First-principles data

ordered In0.25Ga0.75As [#8] was studied in GGA-PBEsol (remark: doubtful), where its Debye temperature from elastic constants equals 295.0 K.
Within GGA-PBE, AuIn [#123] (started as P4/mmm) is found to have a Debye temperature from elastic constants of 94.97 K.
Within GFN1-xTB (tight binding), In3GaN3As [#38] is found to have a Debye temperature from elastic constants of 255.7 K.
Within GGA-PBEsol, BaTiO2S [P4/mmm] is found to have a Debye temperature from elastic constants of 495.5 K.
Ge3C [Cm] was studied in PET-MAD-S 1.6 (machine-learned potential), where its Debye temperature from elastic constants equals 435.9 K.
yttrium orthoaluminate [#156] was studied in GGA-PBEsol, where its Debye temperature from elastic constants equals 416.1 K.
CdMgSSe [#25] was studied in GGA-PBE, where its Debye temperature from elastic constants equals 233.6 K.
SiGe [Pmm2] was studied in Tersoff (force field), where its Debye temperature from elastic constants equals 448.7 K.
Within MACE-MPA-0 (machine-learned potential), MnFeRh2 [#123] is found to have a Debye temperature from elastic constants of 364.4 K.
Within GGA-PBEsol, ordered Sn0.5Ge0.5 [#51] is found to have a Debye temperature from elastic constants of 237.9 K.
Within GGA-PBEsol, YScGaN3 [P3m1] is found to have a Debye temperature from elastic constants of 547.6 K.
B3P2As [#44] was studied in PET-OMat-S+D3(BJ) (machine-learned potential), where its Debye temperature from elastic constants equals 859.8 K.
bct indium was studied in GGA-PBEsol, where its Debye temperature from elastic constants equals 88.90 K. When it is measured, the Debye temperature is 108 K.
Within DFT-LDA, iron [#225] (remark: doubtful) is found to have a Debye temperature from elastic constants of 704.4 K. As measured, Fe (Im-3m) has a Debye temperature of 453 K (calorimetric, fitted to heat capacity curve).
YSc2In2N5 [#44] was studied in r2SCAN meta-GGA, where its Debye temperature from elastic constants equals 611.3 K.
TiTaRu2 [#123] was studied in GGA-PBEsol, where its Debye temperature from elastic constants equals 348.9 K.
cobalt [#225] was studied in revPBE, where its Debye temperature from elastic constants equals 489.9 K. As measured, it has a Debye temperature of 410 K (cubic).
In2AlNAs2 [#8] was studied in PET-OMAD-S (machine-learned potential), where its Debye temperature from elastic constants equals 302.4 K.
Within GGA-PBEsol, Ga4PAs2Sb [Cm] (remark: doubtful) is found to have a Debye temperature from elastic constants of 321.6 K.
ordered ZnSe0.5Te0.5 [#156] was studied in vdW-DF-C09, where its Debye temperature from elastic constants equals 231.9 K.
Within GGA-PBEsol, HfZr3N4 [Cmmm] is found to have a Debye temperature from elastic constants of 616.5 K.
ordered In0.75Ga0.25N [#38] was studied in PET-OMat-S (machine-learned potential), where its Debye temperature from elastic constants equals 420.7 K.
Co3Fe [#221] was studied in GGA-PBE, where its Debye temperature from elastic constants equals 472.0 K.
Within AM05, CdCuS2 [P3m1] is found to have a Debye temperature from elastic constants of 215.3 K.
SnSi5C6 [C2] was studied in SevenNet-0 (machine-learned potential), where its Debye temperature from elastic constants equals 771.2 K.
In2GaAl3N6 [#8] was studied in PET-MAD-S 1.6 (machine-learned potential), where its Debye temperature from elastic constants equals 618.4 K.
Within PET-OMAD-S (machine-learned potential), open-framework silicon (Si24) [#63] is found to have a Debye temperature from elastic constants of 532.6 K. Experimentally, Si (diamond, Fd-3m) has a Debye temperature of 640 K (300 K).
Within MACE-MPA-0 (machine-learned potential), magnesium niobate [#65] is found to have a Debye temperature from elastic constants of 578.6 K.
Within PET-OMAD-S+D3(BJ) (machine-learned potential), In2Ga4P5As [Cm] is found to have a Debye temperature from elastic constants of 331.3 K.
ordered Ge1.5Sn1.5N4 [#6] was studied in MACE-MPA-0 (machine-learned potential), where its Debye temperature from elastic constants equals 373.1 K.
Within PET-OMAD-S (machine-learned potential), 4H-Ag [P63/mmc] (started as P63/mmc) is found to have a Debye temperature from elastic constants of 265.5 K. Measurements on Ag (Fm-3m) find a Debye temperature of 225 K (bulk).
Within GGA-PBEsol, SrCu2S2 [#139] is found to have a Debye temperature from elastic constants of 307.7 K.